r2SCAN meta-GGA predicts that a neutral N vacancy defect in monoclinic Sr2PaN3 (space group C2/m) (N-rich) has a formation energy of 3.62 eV.